Simulation summary

When tetragonal ScVAu₄ in P4/mmm is calculated with PBEsol+DMFT, the largest screened d-shell local moment in the paramagnetic phase is 2.384 μ_B and the largest instantaneous d-shell magnetic moment is 2.858 μ_B.

When BaPd2SnSb in P21/m is calculated with PBEsol+DMFT, the largest screened d-shell local moment in the paramagnetic phase is 0.021 μ_B, the largest instantaneous d-shell magnetic moment is 0.664 μ_B and the quasiparticle mass renormalisation is 1.012.

When orthorhombic Nb₄BC in Fdd2 is calculated with PBEsol+DMFT, the largest screened d-shell local moment in the paramagnetic phase is 0.078 μ_B, the largest instantaneous d-shell magnetic moment is 1.699 μ_B and the quasiparticle mass renormalisation is 1.090.

We ran PBEsol+DMFT on a 2D sheet of CrCl₃ and found that its largest screened d-shell local moment in the paramagnetic phase is 3.030 μ_B and its largest instantaneous d-shell magnetic moment is 3.197 μ_B.

When cubic Fe₁₃Ge₃ in Pm3̄m is calculated with PBEsol+DMFT, the largest screened d-shell local moment in the paramagnetic phase is 2.417 μ_B and the largest instantaneous d-shell magnetic moment is 2.649 μ_B.

We ran PBEsol+DMFT on tetragonal Hf₈Ni₃Ge in P422 and found that its largest screened d-shell local moment in the paramagnetic phase is 0.065 μ_B, its largest instantaneous d-shell magnetic moment is 1.058 μ_B and its quasiparticle mass renormalisation is 1.039.

We ran PBEsol+DMFT on tetragonal Ti₂Nb₂CN₃ in P4/mmm and found that its largest screened d-shell local moment in the paramagnetic phase is 0.138 μ_B, its largest instantaneous d-shell magnetic moment is 1.604 μ_B and its quasiparticle mass renormalisation is 1.145.

We ran PBEsol+DMFT on trigonal Na₂LiCoH₆(112̄0) in P3̄m1 (5.0 Å film) and found that its largest screened d-shell local moment in the paramagnetic phase is 0.024 μ_B and its largest instantaneous d-shell magnetic moment is 1.169 μ_B.

We ran PBEsol+DMFT on tetragonal Co₉Se₈ in I4/mmm and found that its largest screened d-shell local moment in the paramagnetic phase is 0.174 μ_B and its largest instantaneous d-shell magnetic moment is 1.459 μ_B.

We ran PBEsol+DMFT on a (110) slab of MnPtCuAl (about 11 Å thick) and found that its largest screened d-shell local moment in the paramagnetic phase is 3.873 μ_B and its largest instantaneous d-shell magnetic moment is 3.961 μ_B.

When the point defect Ni_Cu in eta-carbide-type Ti₄Cu₂O (1 in 8) is calculated with PBEsol+DMFT, the largest screened d-shell local moment in the paramagnetic phase is 0.438 μ_B and the largest instantaneous d-shell magnetic moment is 1.689 μ_B.

We ran PBEsol+DMFT on Cu3Au-type TiPt₃ and found that its largest screened d-shell local moment in the paramagnetic phase is 0.104 μ_B and its largest instantaneous d-shell magnetic moment is 1.554 μ_B.

We ran PBEsol+DMFT on the (101) surface of SrCoZnP in P4/nmm (7.0 Å film) and found that its largest screened d-shell local moment in the paramagnetic phase is 0.145 μ_B, its largest instantaneous d-shell magnetic moment is 1.379 μ_B and its quasiparticle mass renormalisation is 1.177.

We ran PBEsol+DMFT on trigonal BaTaRhO₆(112̄0) in P312 (7.9 Å film) and found that its largest screened d-shell local moment in the paramagnetic phase is 0.111 μ_B, its largest instantaneous d-shell magnetic moment is 1.332 μ_B and its quasiparticle mass renormalisation is 1.004.

We ran PBEsol+DMFT on tetragonal MnNi₂(0 0 1) in I4₁/amd (10.8 Å film) and found that its largest screened d-shell local moment in the paramagnetic phase is 3.886 μ_B and its largest instantaneous d-shell magnetic moment is 3.974 μ_B.

When monoclinic Ti₃Rh₆FeCo₂ in C2/m is calculated with PBEsol+DMFT (remark: not the ground state), the largest screened d-shell local moment in the paramagnetic phase is 2.095 μ_B and the largest instantaneous d-shell magnetic moment is 2.498 μ_B.